formula & system & method & electronic DOS in a window of about ±0.2 eV centered on the Fermi energy [states/eV per atom] & average Fermi velocity [10⁵ m/s] \\
\hline
TiAl3-type InPd$_3$ & (001) in-plane biaxial strain of -1% & LDA & 0.495 & 5.444 \\